According to GGA-PBEsol, CdH$_{12}$O$_{9}$Te (R3) (at 3 GPa) has a calculated band gap of 4.25 eV.
At the GW (G₀W₀@r2SCAN) level, NiMoF6 (R-3) shows a calculated band gap of 2.70 eV.
At the HSE06 hybrid DFT level, MgZrF$_{6}$ (magnesium fluorozirconate) (P4/mmm) (+1.6% isotropic strain within the (001) plane) shows a calculated band gap of 1.81 eV.
At the GW (G₀W₀@r2SCAN) level, Cl$_{4}$HLi$_{5}$ (I4/mmm) shows a calculated band gap of 7.38 eV.